Computed values

Within DFT-PBEsol, an AuSnSb(001) slab in Pbca, no. 61 (film 13.1 angstroms in thickness) is found to have an average DOS within approximately ±0.2 eV of the Fermi level of 0.306 states/eV per atom.
Within DFT-PBEsol, the Li_Ta defect in Ba₂LaTaO₆ in R3̄, no. 148 (substituted fraction x = 1/4) is found to have a theoretical widest gap in the density of states around E_F of 2.902 eV and a theoretical HOMO-LUMO energy gap ΔE_HL of 0.000 eV.
Within DFT-PBEsol, the Fe_Ni defect in Ni₄AgIn in F4̄3m, no. 216 (substituted fraction x = 1/16) (remark: doubtful) is found to have a substitution energy of 0.32 eV.
an Ag₂Cu(100) slab in P4/nmm, no. 129 (film 9.9 angstroms in thickness) was studied in DFT-PBEsol, where its average DOS within approximately ±0.2 eV of the Fermi level equals 0.301 states/eV per atom.